Formula & Symmetry & Method & Isochoric specific heat capacity (298 K) [J g⁻¹ K⁻¹] \\
\hline
K1 Na1 O5 Pr1 Ta1 & P4/nmm & r2SCAN & 0.392 \\